[GGA-PBEsol] FeRh2Pt intermetallic (space group I-4m2, No. 119), (100) surface plane, slab thickness = 3.8 Å: E_vac − EF = 5.10 eV
[r²SCAN] Sr2PdO3 (space group Immm), (001) surface, 12.7 Å film: conduction band minimum below the vacuum level = 2.33 eV
[PET-OMat-S (machine-learned potential)] AlB2-type yttrium disilicide, gadolinium-for-yttrium substitution, substitution level 1/8: substitution energy = -0.16 eV
[BEEF-vdW] Fe6SiGe2(10-10) surface (space group P-62m, No. 189), slab thickness = 22.3 Å: net magnetization = 1.38 μ_B/atom
[GGA-PBEsol] indium manganese fluoride (InMnF3) (space group P-1, No. 2) (remark: not the ground state; doubtful: it relaxed to a cell whose proportions differ from the given one's by over 8%): calculated max. energy gap near EF = 1.220 eV, calculated highest occupied to lowest unoccupied eigenvalue gap = 1.220 eV
[HISS+SOC] indium hafnium oxide (In2HfO5) (space group Cmcm, No. 63), (001) surface plane, slab thickness = 5.4 Å: calculated band gap Eg = 3.73 eV
[GGA-PBEsol] CoPt6Ni5 intermetallic (space group P4/mmm, No. 123), neutral cobalt vacancy defect, 48-atom simulation cell, with respect to the elemental phases: formation energy E_f = 1.22 eV
[PET-MAD-S 1.6 (machine-learned potential)] Ba2CaF6 (space group Immm), (010) surface, 5.9 Å film: specific surface energy = 0.69 J/m²
[r²SCAN+D3(BJ)] titanium zirconium molybdenum carbide (Ti2ZrMoC4) (space group R3m, No. 160), (11-20) surface plane, slab thickness = 6.2 Å: DOS near EF (about ±0.2 eV) = 0.383 states/eV per atom
[r²SCAN] Hf4MnFe3 intermetallic (space group P4/mmm, No. 123), (110) surface plane, slab thickness = 11.0 Å: calculated band gap Eg = 0.00 eV
[r²SCAN+D3(BJ)] ordered In0.4Al0.6P0.2As0.8 (space group R3m, No. 160), neutral arsenic vacancy defect (next to 4 In), supercell size: 40 atoms (remark: doubtful: the moment doesn't fit the electron count, so bands are partly filled on this k-mesh): total spin moment ms of the cell = 0.688 Bohr magnetons, highest spin moment of any atom = 0.058 Bohr magnetons
[r²SCAN] yttrium nickel aluminum germanide (Y3NiAl3Ge2) (space group P-62m, No. 189), (10-10) surface plane, slab thickness = 11.9 Å: mean nearest-neighbor separation = 2.690 Å, height difference between the highest and lowest nuclei in the film = 10.74 Å, minimum interatomic distance = 2.554 Å
[r²SCAN+SOC] CaLa2Zn intermetallic (space group P4/mmm, No. 123), neutral zinc vacancy defect, supercell size: 32 atoms: DOS near EF (about ±0.4 eV) = 1.169 states/eV per atom
[r²SCAN+SOC] Mg3NbIr4 intermetallic (space group P4/mmm, No. 123), lead-for-magnesium substitution (site 3 of 3), substitution level 1/12 (remark: doubtful: it includes the strain energy of another functional's geometry): substitution energy = 1.71 eV
[GGA-PBEsol] Sn2PtS4Se2, 2D sheet: calculated max. energy gap near EF = 1.066 eV, calculated highest occupied to lowest unoccupied eigenvalue gap = 1.066 eV
[HSE] hafnium rhodium germanide (HfRh3Ge2) (space group P63/mmc, No. 194), (10-10) surface plane, slab thickness = 3.7 Å: E_vac − EF = 4.55 eV